{"compound": "free-standing (010) slab of monoclinic (P21/c) HfO2 with 6 cation layers", "system": "HCl uptake: 1 per 26 Å² per face", "method": "r²SCAN+rVV10", "remark": "not checked against measurements", "surface energy (mean of both faces, relative to the crystal and free HCl at 0 K) [J/m2]": 0.97, "formation energy relative to monoclinic P21/c bulk and gas-phase HCl at 0 K [meV per cation]": 267.0, "total-energy change on adsorption per HCl added to the pristine slab (negative if stabilizing) [eV]": -1.351}
{"compound": "vacuum-separated ZrO2 (100) slab containing 6 cation planes and constructed from the non-centrosymmetric orthorhombic structure (space group Pca2_1)", "system": "P ∥ c, 1 × (O → NH) per face, 26 Å² cell", "method": "HSE06 on r²SCAN+rVV10 geometries", "remark": "not checked against measurements", "surface energy (mean of both faces, relative to the crystal and free NH3 and H2O at 0 K) [J/m2]": 2.04, "relative energy (references: monoclinic P21/c bulk, free NH3 and free H2O, 0 K) [meV per cation]": 608.5, "total energy of the corresponding bulk phase relative to the bulk m-phase (P21/c) [meV per cation]": 62.7, "energy per O-to-NH exchange on the clean film by reaction with NH3 and loss of H2O (products minus reactants) [eV]": 1.069}